DFT results

At the ωB97M-V/SMD//B3LYP-D4 level, the first transition state in the aqueous cleavage of the Si-Si bond of Si(OH)3-SiH3 (a cluster model of silicon) by OH⁻ (6 further explicit waters, etchant at 1 mol/L, associative path; at this point: Si-O forms and H transfer) shows a Wiberg bond order (WBO) of the silicon–silicon bond to the leaving group of 0.90, an IAO net charge q(Si) of the central atom of 1.50 e, a partial charge on the leaving silicon from intrinsic atomic orbital analysis of 0.30 e and a Wiberg bond index (WBI) for the incipient Si–O bond of 0.20.
According to transition-state theory on HSE06-D3(BJ)//r2SCAN+rVV10, the reaction Ru(PhEt)(Et-chd) → Ru(PhEt)* + Et-chd (Ru(PhEt)(Et-chd) = (1-ethyl-1,4-cyclohexadiene)(ethylbenzene)ruthenium) at a full inhibitor layer of butylphosphonic acid (bound by BuPO3H2 + OH* → PC4H10O3* + H2O; 0.7 per nm²) on methylated amorphous SiO2 (a model of SiOCH), with 2.8 Si-CH3 and 1.4 OH per nm² (1.45 nm² cell, gas at 10 Pa) (remark: not checked against measurements; no saddle was found; one patch of a glass that a learned potential made; the products lie above the transition state; the slab may have a lower form; with estimated vibrations) has a base-10 logarithm of the per-site net rate in s⁻¹ at 150 °C, assuming no competing reactions of -37.3, a base-10 logarithm of the per-site net rate in s⁻¹ at 250 °C, assuming no competing reactions of -30.1 and a base-10 logarithm of the per-site net rate in s⁻¹ at 350 °C, assuming no competing reactions of -25.3.
At the LAK on r2SCAN geometries level, an In atom (bonded to 6 O; 2.38 Å from the defect) at an O vacancy (charge +2; the missing O was bonded to 4 In; nearest metals In at 2.2 Å, In at 2.4 Å, In at 2.4 Å, In at 2.4 Å and Zn at 3.6 Å) in amorphous In-Ga-Zn oxide (In:Ga:Zn = 5:1:3) (remark: such values missed their lab check, which had only other elements; a learned potential made the glass) shows a C_Q(¹¹⁵In) of 180 MHz.
According to transition-state theory on rev-vdW-DF2//r2SCAN+rVV10, tricarbonyl(cycloheptatriene)molybdenum adsorbed on a full inhibitor layer of trimethoxy(propyl)silane (bound by Si(nPr)(OMe)3 → SiC5H13O2* + CH2O* + ½ H2; 2.0 per nm²), less one molecule per cell, on bare W(110) (1.48 nm² cell) (remark: not checked against measurements; the adsorbed molecule has taken so much charge that it has all but reacted; the reference layer relaxed to a lower form; with estimated vibrations) has an Arrhenius desorption activation energy of the intact molecule at 250 °C of 5.19 eV, a lg(k_des/s⁻¹), molecular desorption, T = 150 °C of -40.2, a lg(k_des/s⁻¹), molecular desorption, T = 250 °C of -28.4 and a lg(k_des/s⁻¹), molecular desorption, T = 350 °C of -20.4.
According to transition-state theory on r2SCAN+rVV10, a lone Cu adatom on Cu(110) strained biaxially by +1.5% (remark: not checked against measurements; the prefactor is assumed, and may be tenfold off) has a surface exchange rate per path for the adatom at 25 °C of 400000 s⁻¹, a surface exchange rate per path for the adatom at 100 °C of 9.2e+06 s⁻¹, a surface exchange rate per path for the adatom at 250 °C of 3.3e+08 s⁻¹ and a surface exchange rate per path for the adatom at 400 °C of 2.4e+09 s⁻¹.
At the DFT-PBEsol level, Ru-site Al at the commensurate RuAl(110)/3C-SiC(111) heterointerface, Si-terminated on the SiC side (one antisite atom per 1.64 nm², matched at 13:20 surface cells, rotated by 16.1°, SiC strained by 0.8% and -1.3%) (remark: the same calculation in r2SCAN missed its lab check; an idealized interface, with no sites tried inside the SiC) shows a Rice–Wang change in the work of separation per antisite atom on the RuAl fracture surface (negative if embrittling) of -0.76 eV.
At the r2SCAN+rVV10 with PBEsol's Born charges and ε∞ level, the layered Ruddlesden-Popper perovskite Ca4Sn3O10 (stress-free, space group P21/c, the ideal Ruddlesden-Popper cell's axes a ≤ b, single domain at 0 K and fixed strain) (remark: the Ruddlesden-Popper cell can't hold tilts that may lower it) shows a smallest principal component of the static permittivity tensor of 13.4, a median eigenvalue of the static permittivity tensor εs of 13.7 and a largest principal zero-frequency dielectric constant of 15.0.
At the DFT-r2SCAN level, oxygen vacancy in TiN(001)/m-HfO2(010)/TiN(001) stack with 7.5 extra O atoms per nm² (4.6 Å from the electrode's outer plane at interface 1, in the monoclinic HfO2, at a site bonded to 4 Hf, 9.4×10¹³ per cm²) (remark: one site in one model; only metastable here) shows a charge state of the defect when the electrode sets the Fermi level of 1 e, a defect-to-electrode electron transfer (Bader charge analysis) of 0.36 and a closest Hf-Hf approach across the vacancy of 3.36 angstrom.